Calculated properties

RPBE//r2SCAN+rVV10 predicts that the etch step (*O)2SiF2 + HF(g) + NH3(g) → (*O)SiF3 + *OH + NH3(g) (HF breaking the Si-O back bond, with NH3 as the proton's relay; once the site has reacted with 1 HF) on α-cristobalite SiO₂(101) with a surface fluorine density of 4.9 nm⁻² (simulation box with 1.63 nm² in-plane area) (remark: r2SCAN+rVV10 missed its lab check on barriers; a barrierless path may exist; a higher saddle may lie on the way; the saddle covers only a later part of the step) has an activation energy from the adsorbed state of 0.31 eV, a transition-state energy relative to the separated reactants of -0.21 eV and an overall reaction barrier, taken as the greatest climb from any state to a later one on the energy profile including desorption of 0.54 eV.